{"formula": "monoclinic Cd2BaCs2S4", "sg": "#12", "xc": "GGA-PBEsol", "atomic volume [Å³ per atom]": 31}